Calculated properties

IrPd3 (Pm-3m) was studied in MACE-MPA-0 (machine-learned potential), where its transverse speed of sound in a polycrystal equals 2.353 km/s and its elastic Debye temperature equals 318.8 K.
Within HSE06 hybrid DFT, the (11-20) Pb3S2Se surface (P-3m1) (8.6 Å film) is found to have a theoretical band gap of 1.96 eV.
A neutral vacancy on the silicon sublattice (V_Si) in TaTiSi2 (R-3m) (28-atom cell) was studied in DFT (PBEsol), where its density of states within about 0.4 eV of the Fermi level equals 0.484 states/eV per atom.
A neutral vacancy on the molybdenum sublattice (V_Mo) (site 1 of 2) in MoN (P63/mmc) (under -1% of biaxial strain in the (0001) plane, 32-atom cell, Mo-rich) was studied in DFT (PBE), where its formation energy equals 0.89 eV.
SnGeSiN4 (Pm) was studied in HSE06@PBE, where its theoretical widest gap near the Fermi level equals 3.018 eV and its theoretical gap between filled and empty levels equals 3.018 eV.
Within MS2, Co3AlFe2 (P-3m1) is found to have a net magnetic moment of 1.67 μB per atom.
the (001) NiCu2 surface (I4/mmm) (5.3 Å film) was studied in PW91, where its surface energy equals 1.87 J/m².
Within DFT (PBE), a neutral vacancy on the tin sublattice (V_Sn) (site 1 of 2) in ordered Sn0.75Ge0.25O2 (Cmmm) (24-atom cell) is found to have a net spin moment of the cell of 3.995 μB and a largest spin moment on one atom of 0.595 μB.
Si2GeC (P-4m2) was studied in optB88-vdW, where its density of states within about 0.4 eV of the Fermi level equals 0.188 states/eV per atom.
Within DFT (PBEsol), Ti3AlO6 (R3) is found to have a lattice constant a of 4.991 Å and a lattice constant c of 13.66 Å.
A neutral W vacancy in a sheet of WSSe (36-atom cell) was studied in HSE06@PBE (remark: doubtful), where its theoretical widest gap near the Fermi level equals 0.780 eV.
the (110) RuNiAl3 surface (I4mm) (6.5 Å film) was studied in r2SCAN meta-GGA, where its work function equals 4.68 eV.